Computed values

compound  symmetry  system  theory  remark  result
In-Ga-Zn oxide (amorphous, 1:2:1 metal atomic ratio)  -  O atom (bonded to 2 In, 1 Ga and 1 Zn; 3.97 Å from the defect) at an O vacancy with one H 3.9 Å away (charge -1; as H on metal; the missing O was bonded to 1 In and 2 Ga; the metals nearest to the vacant site are In at 1.4 Å, Ga at 1.7 Å, Zn at 2.2 Å, Ga at 2.8 Å and Zn at 3.6 Å)  LAK on r²SCAN geometries  such values missed their lab check; a learned potential made the glass; metals trap two of the electrons, and in HSE06 such forms are almost never as stable as charge +1  quadrupole coupling C_Q of ¹⁷O -2.45 MHz
bare Si0.5Ge0.5(100) slab with surface dimers buckled in a p(2 × 2) pattern  -  Pt atom (in C8H13Pt; bonded to 3 C, and to Ge of the surface) of reacted Pt(MeCp)Me3 (split into C8H13Pt (on Ge and Si) and CH3 (on Si)), coverage 0.82 × 10¹⁴ cm⁻²  r²SCAN ΔSCF on r²SCAN+rVV10 geometries  not checked against measurements; one random arrangement of the alloy; other products may be lower; less sure for a transition metal in a compound  initial-state part of the Pt 4f7/2 shift (relative to Pt bonded to 8 C in gaseous Pt(MeCp)Me3) 0.97 eV
CoCp(CO)2 adsorbed on Co/Si-terminated CoSi(100) precovered with 6.4 Cl per nm²  -  1.56 nm² cell  rev-vdW-DF2  the surface itself rearranges; the layer rearranges into a higher form than its reference, and a lower one may exist  shortest bond from adsorbate Co to surface Si 2.40 Å; shortest bond from adsorbate Co to surface Co 2.61 Å; shortest bond from adsorbate C to surface Co 1.82 Å; longest Co-C bond length within the adsorbate 2.13 Å; longest C-C bond length within the adsorbate 1.44 Å; longest C-O bond length within the adsorbate 1.18 Å
HfO2 (hafnia)  Pca2_1  C–C defect pair (C_{O}–C_{O}), charge -1, spin 1/2, on the O site with 4 Hf at a mean 2.18 Å and the O site with 4 Hf at a mean 2.18 Å, about C1 symmetry, nucleus: Hf with 5 O at 2.07 to 2.22 Å and 2 C at 2.14 to 2.18 Å, 2.18 Å from the atom with the most spin  r²SCAN on HSE06 geometries  hardly checked against measurements for such a metal; the electron may be partly the host's own; the orbital term is left out, and may be large; the isotropic part lacks core polarization  isotropic ¹⁷⁷Hf hyperfine coupling a -12.6 MHz; axial ¹⁷⁷Hf hyperfine coupling b (A∥ = a + 2b) 0.41 MHz
RuSi (ruthenium monosilicide)  Pm-3m  Rh substituting for Si  DFT-r2SCAN  -  Bader charge of Rh -0.21 e; magnetic moment of Rh 0 μB; relaxation volume 2.9 Å³; shortest Rh-Ru distance 2.59 Å; shortest Rh-Si distance 2.88 Å
hydroxylated alpha-phase Al2O3 (0001) with 15.3 × 10¹⁴ bridging OH groups per cm²  -  O atom (in a molecule with no bond to the surface; bonded to H and P; donating an H bond to O; one of 2 alike) of intact adsorbed BuPO3H2, coverage 0.73 × 10¹⁴ cm⁻²  r²SCAN on r²SCAN+rVV10 geometries  -  Bader charge of O (ground state) -1.50 e; Bader charge of O (with the core hole, counting its charge) -0.86 e; adsorbate's gain of Bader electrons with the core hole (which overstates the charge transfer) 0.13; range of the initial-state O 1s shifts over the like atoms (highest less lowest) 0.06 eV
uncovered (111) face of palladium  -  C atom (bonded to O and Mo, and to 2 Pd of the surface) of intact adsorbed Mo(CO)6, coverage 0.95 × 10¹⁴ cm⁻²  PBEsol ΔSCF on r²SCAN+rVV10 geometries  its lab check passed, but had no case like this; at best metastable, as a reacted form is lower  core-level C 1s binding energy (from the Fermi level, calibrated to one measured line) 285.61 eV
HfZrO4 (HZO)  Pc  C substituting for O, O site, 2 Hf + 2 Zr neighbours at a mean 2.19 Å, net moment 1 μB at charge +5 and 0 μB at charge +4  DFT-HSE06  it has rearranged away from the named sites; one charge is never the lowest (negative U); an unsure charge correction; a lower structure may be missing  mass-weighted displacement ΔQ between the charge states (+5/+4) 2.35 amu^½ Å; largest displacement of an atom between the charge states (+5/+4) 0.20 Å
cyclo[CCHCHCHCHCH]* → CHCHCHCHCCH* on W(110)  -  -  r²SCAN+rVV10//rev-vdW-DF2  not checked against measurements  reaction energy (each species adsorbed separately) -1.63 eV
rutile GeO2  P42/mnm  Ga on Ge's site, net spin 1 μB at charge 0 and 0 μB at charge -1  HISS + one-dimensional multiphonon theory with HSE06 coupling  from an extrapolated curve; near or past the s-wave limit, so it only shows fast capture; such values missed their lab check badly, and real capture can be far faster  direct multiphonon capture cross-section at 300 K (hole capture at charge -1) 3.7e-13 cm²
Al2SbAs  P-4m2  Ge on Al's site, an ordered alloy  DFT-HSE06  -  distance from the Ge atom to its nearest neighbour, As (charge +1) 2.50 Å; displacement of the Ge atom from the lattice site (charge +1) 0.03 Å; distance from the Ge atom to its nearest neighbour, As (charge 0) 2.59 Å; displacement of the Ge atom from the lattice site (charge 0) 0.05 Å
breakdown of SiHCH3 already adsorbed on Co/Si-terminated CoSi2(110) into CH3* and SiH*  -  -  rev-vdW-DF2  -  C-Si distance in the transition state (breaking bond) 2.41 Å; magnitude of the transition state's imaginary frequency (rigid slab) 195 cm-1; net Bader charge on the adsorbate in the transition state -0.02 e; zero-point correction to the forward barrier -0.02 eV
WN (tungsten mononitride)  Pm-3m  diffusion of interstitial Fe  RPBE on r²SCAN geometries  -  magnetic moment of Fe (at the transition state) 0.41 μB
amorphous In-Ga oxide (In:Ga = 1:2)  -  O atom (bonded to 1 In and 2 Ga; 3.92 Å from the defect) at interstitial H (charge +1; as a hydroxyl; nearest metals Ga at 2.4 Å, In at 2.8 Å, Ga at 2.8 Å, In at 3.0 Å and Ga at 3.1 Å)  DFT-r2SCAN  not checked against measurements; a learned potential made the glass; without the cell's charged background, about 0.2 eV higher per unit of positive charge; with the core hole its sign may differ  initial-state O 1s binding-energy shift (relative to its element's mean in the defect-free film) 0.11 eV; initial-state O 1s binding-energy shift (relative to the same atom without the defect) 0.00 eV
hafnon (hafnium silicate)  -  Ni substituting for Hf, charge -2, spin 1, about C2v symmetry, nucleus: O with 1 Si at 1.61 Å, 1 Hf at 2.16 Å and 1 Ni at 2.20 Å, 2.2 Å from the atom with the most spin, mean of 2 alike  DFT-HSE06  -  principal ¹⁷O hyperfine value (smallest in size) -11.4 MHz; principal ¹⁷O hyperfine value (middle in size) -11.5 MHz; principal ¹⁷O hyperfine value (largest in size) -18.0 MHz; core-polarization part of the isotropic ¹⁷O hyperfine coupling 0.97 MHz
low-density amorphous SiO2  -  reaction Si-O + NH3 → Si-NH2 + H-O of one molecule with one Si-O bond, local geometry of one site picked for low-energy transition and final states: 1.63 Å bond from the attacked Si (4 O ligands) to the leaving O (bound to 2 Si, 160° apart)  r²SCAN+rVV10  the glass is a bond-switching model  zero-point correction to the energy of the molecule beside the bond before it reacts (relative to the free gas and the empty glass) 0.15 eV; zero-point correction to the transition-state energy (relative to the free gas and the empty glass) 0.07 eV; zero-point correction to the reaction energy (from the free gas and the empty glass) 0.09 eV